cubic iron zinc oxide (Fe<sub>5</sub>ZnO<sub>8</sub>) [F-43m] / GGA-PBEsol (remark: not the ground state) / density of states within about 0.4 eV of the Fermi level: 0.751 states/eV per atom / spin polarisation near the Fermi level: -94.46 % / largest spin moment on one atom: 3.365 μB